r²SCAN predicts that orthorhombic InLa3Mg in No. 63 has a magnitude of the In quadrupole coupling constant of 28.8 MHz and a highest pure quadrupole resonance frequency of indium of 4.68 MHz. r2SCAN with spin–orbit coupling predicts that tetragonal Ni14SbTi in No. 123 has a magnetic anisotropy constant K of 0.24 MJ/m³, a magnetic anisotropy energy (MAE) of 0.022 meV per magnetic atom, a magnetic anisotropy field HK of 1.4 T, a magnetic hardness parameter κ of 1.27 and an upper limit of the energy product of 37 kJ/m³.